First-principles data

Compound  Symmetry  Method  Result
Mg₂CdSb₂  Cm, #8  r2SCAN+rVV10  incompressibility 48 GPa
LaPtAs  P63/mmc  r2SCAN  rigidity modulus 45 GPa; modulus of elasticity 119 GPa
La₂AgIn  P4/mmm, #123  r2SCAN  V/N 29.4 A^3/atom
KMn₄AsS₃  P4/mmm, #123  r2SCAN  magnetic moment per atom 0.00 μB/atom